DFT results

Within PBEsol, Sb substituting for As (site 2 of 2) in NiAs (Cm) (1 in 18) is found to have an a-axis lattice constant of 6.233 Å, a b of 10.82 Å, a unit-cell edge length c of 4.984 Å, an average bond length at the dopant site (6 nearest neighbors) of 2.559 Å and a relative change in mean atomic volume of 1.092 %.
Within LDA, a (010) slab of Al5InP3As3 (#8) (t_film = 12.0 Å) (remark: doubtful: it includes the strain energy of another functional's geometry) is found to have a surface energy γ of 0.95 J m-2.
Within PBEsol, the (100) surface of Li3PS4 (I-42m) (13.9 Å film) is found to have an IP of 5.72 eV.
orthorhombic-I ZrO2 (Pbca) was studied in SevenNet-l3i5 (machine-learned potential), where its ΔHf equals -3.34 eV/atom. When ZrO2 (baddeleyite, P21/c) is measured, the formation enthalpy is -1097.5 kJ/mol (298.15 K).